Calculations on PtI2 adsorbed on Pt(111) with r²SCAN+rVV10//rev-vdW-DF2 (remark: the same calculation in rev-vdW-DF2 missed its lab check) yield an energy of adsorption (negative = exothermic) of -4.96 eV and a formation energy w.r.t. Pt(s) + HI(g) + H2(g) of -3.08 eV.

Calculations on pyridine adsorbed on bare diamond(100), with symmetric dimers (2×1) (intact molecule, surface coverage 0.99 nm^-2) with rev-vdW-DF2//r²SCAN+rVV10 (remark: the same calculation in r2SCAN+rVV10 missed its lab check) yield an adsorption energy, defined as E(adsorbate/surface) − E(surface) − E(free adsorbate) of -5.57 eV.